Computed values

SiO2 on Si0.75Ge0.25(001) biaxially strained to the Si lattice constant, Si atom (bonded to 3 O at 1.61 to 1.65 Å and 1 Si at 2.52 Å; 1.3 Å from the defect's centre; 5.6 Å into the amorphous SiO2 from the other interface) at an O vacancy (charge 0; 5.6 Å into the amorphous SiO2 from the interface) in a stack by PBEsol ΔSCF on HSE06 geometries (remark: atoms' shifts narrowly missed their lab check; one small model of the interface; the alloy is an ordered stand-in; the frozen core made Si's shifts 12% too large in test molecules; includes this model's interface dipole) → Si 2p core-level shift (CLS) from the mean binding energy inside the Si0.75Ge0.25 in the absence of the defect 3.40 eV, Si 2p binding energy shift due to initial-state effects, relative to the line averaged over the Si0.75Ge0.25 interior before the defect is introduced 1.61 eV, final-state contribution to the Si 2p binding-energy shift relative to the mean line inside defect-free Si0.75Ge0.25 1.79 eV
Mg-decorated (21-31) twin boundary of hcp-Ru, solute in place of Ru, solute density per area 3.21 nm⁻² by PBEsol + Landauer transport (remark: the same calculation in r2SCAN missed its lab check on pure metals' clean boundaries; the solute changed the boundary's structure; may not be converged) → segregation-induced change in GB specific resistance 0.193 fΩ m², area-specific resistance 0.960 fΩ m², ⟨R⟩, average electron reflection probability 59.2 %, Landauer G/A 0.6159 ×10¹⁵ S/m²
amorphous InGaO_x (In/Ga = 2/1), In atom (bonded to 6 O; to 5 O without the defect; 2.62 Å from the defect) at an O vacancy holding two H (charge 0; as two H on metals; the missing O was bonded to 2 In and 2 Ga; nearest metals In at 1.9 Å, Ga at 2.1 Å, In at 2.1 Å, Ga at 2.9 Å and Ga at 3.4 Å) by r2SCAN (remark: such values missed their lab check, which had only other elements; a learned potential made the glass; includes a lasting rearrangement of the glass) → ¹¹⁵In quadrupole coupling C_Q (eQV_zz/h) 165 MHz, η (EFG) 0.22
initially clean (10-10) facet of wurtzite-phase ZnO with HCl adsorbed to an areal density of 3.0 × 10¹⁴ cm⁻², in-plane supercell area: 1.34 nm2 by r2SCAN+rVV10 → surface-modification-induced change in vacuum level relative to the electrostatic potential at the slab center 0.42 eV
dissociation of adsorbed Si3H8 into adsorbed SiH3SiH2SiH2 and H on CO-precovered Ni/Si-terminated NiSi(111) (8.6 CO/nm²), periodic surface cell of 1.16 square nanometres by harmonic transition-state theory on RPBE//rev-vdW-DF2 (remark: the surface itself rearranges; the layer rearranges into a higher form than its reference, and a lower one may exist; the saddle is mainly another motion than the bond's breaking; the reactant is unbound in this method, so this means little) → log10 of the rate constant of the forward reaction in s⁻¹ at 200 °C -3.6, log10 of the rate constant of the forward reaction in s⁻¹ at 300 °C -0.9, log10 of the rate constant of the forward reaction in s⁻¹ at 400 °C 1.1
gaseous CF3, name: trifluoromethyl radical by binary-encounter-Bethe (BEB) theory on G0W0 levels//ωB97X-D3(BJ) (remark: not checked against measurements) → energy of the electron-impact ionisation cross-section maximum 118 eV
a Si dangling bond (backed by two C and one O) near the interface of SiO2 on 3C-SiC(001), 0.8 Å into the 3C-SiC from interface 1, total charge 0, reaction: Si• + H2 → Si-H + H by RPBE (remark: one path at one site in one model; the products have a lower arrangement; the same calculation in HSE06 missed its lab check) → E_FS − E(DB⁰) − E(H2, gas) 1.88 eV
IGZO, O PKA, layered, Ga/Zn-ordered, axes b < a < c, PKA bonded to 1 Ga and 3 In, 182-atom supercell, 0 K, recoil ~3° off [100], 62° from the closest bond direction, impact parameter 0.9 Å to the In atom 3.9 Å ahead, single trajectory, recoil energy 14.3 eV by HSE06 on r2SCAN geometries (remark: not checked against measurements; may be off, as a trajectory didn't conserve energy well; may depend on the k-points and the cell's size) → excess potential energy ΔE_pot over the pristine lattice at the trajectory's highest-energy snapshot 11.28 eV